First-principles data

OFR2 predicts that a neutral V vacancy (15-fold site) in V5P3 (P63/mcm) (32-atom cell, P-rich) (remark: doubtful: it includes the strain energy of another functional's geometry) has a defect formation energy of 0.28 eV.
HSE12s predicts that Bi3Au2 (P6_3/mmc) has a density of electronic states g(E) within roughly 0.4 eV on either side of the Fermi level of 0.338 states/eV per atom.
r2SCAN predicts that a Cd dopant on a Sn site (Cd_{Sn}) in antiperovskite SnY3C (1/8 substitution) has a substitution energy E_sub of 1.04 eV.
r2SCAN+SOC predicts that the (001) surface of K2Pd3Te4 (Fmmm) (20.2 Å film) has a calculated band gap of 0.57 eV.
r2SCAN predicts that a slab cut parallel to the (10-10) plane of AlCu5 (t_film ≈ 8 Å, surface ∥ parent {11-20}_hex) has an E_vac − EF of 4.54 eV.
TM gives the (110) surface of Sr2In3Bi2 (C2/m) (9.5 Å film) (remark: doubtful: it includes the strain energy of another functional's geometry) a surface energy γ of 0.52 J m-2.
PBEsol gives ordered Al2Se2.5S0.5 (Cm) (remark: doubtful: it relaxed to a cell whose proportions differ from the given one's by over 8%) a hole effective mass (harmonic mean over directions) of 0.988 m₀ and an energy relative to the composition-weighted average of Al2S3 and Al2Se3 in their Imm2 forms of 2.262 meV per atom.
HSE06 gives Cr2AlInSe6 (Cm) a magnetic moment of 0.60 μ_B/atom.
MACE-MPA-0 (machine-learned potential) predicts that ordered YGa0.2Al0.8 (P4/mmm) has an elastic stiffness constant C44 of 53.50 GPa, a Poisson's ratio (Voigt–Reuss–Hill average) of 0.264, a polycrystalline longitudinal sound velocity of 5.069 km s⁻¹, a S-wave velocity of the polycrystalline material of 2.871 km s⁻¹ and an elastic-constant Debye temperature TD of 330.8 K.
HSE06 predicts that NbLi3O4 (P2/c) has a calculated largest energy gap near the Fermi level of 5.581 eV and a calculated HOMO-LUMO gap of 5.581 eV.
HSE06 gives a (11-20) slab of Sn2AuSb (R-3m) (slab thickness = 4.2 Å) (remark: doubtful) an E_vac − EF of 4.63 eV.
r2SCAN gives LiHFeAsO5 (P-1) (remark: not the ground state) a maximum spin magnetic moment on a single atom of 4.136 Bohr magnetons.